First-principles data

We ran ωB97M-V//ωB97X-D3(BJ) on the gas-phase dissociative ionization e⁻ + Et2O → CH3CHOCH2CH3 + H⁺ + 2 e⁻ (parent molecule: diethyl ether) and found that its thermochemical threshold energy at 0 K is 17.44 eV.
We ran PBE0-D3(BJ)//ωB97X-D3(BJ) on the gas-phase dissociative ionization e⁻ + SiF2(NEt2) → SiF(NEt2)⁺ + F + 2 e⁻ (remark: not checked against measurements) and found that its thermochemical threshold energy at 0 K is 12.94 eV.
When dissociative electron attachment to gas-phase CF₃CH₂I producing CF₃⁻ and CH₂I (parent molecule: 1,1,1-trifluoro-2-iodoethane) is calculated with B2GP-PLYP-D3(BJ)//ωB97X-D3(BJ) (remark: not checked against measurements), the thermochemical threshold energy at 0 K is 2.37 eV.
We ran B2GP-PLYP-D3(BJ)//ωB97X-D3(BJ) on the gas-phase dissociative ionization e⁻ + Sn(vinyl)3 → Sn(vinyl)2⁺ + C2H3 + 2 e⁻ (remark: not checked against measurements) and found that its thermochemical threshold energy at 0 K is 9.54 eV.